Simulation summary

## CrZn4Ir4 (space group Cm)
DFT (r2SCAN) results
remark: doubtful: the cell and its end members may not have kept one structure
energy relative to the composition-weighted average of CrIr8 and CrZn8 in their I4/mmm forms: -112.9 meV/atom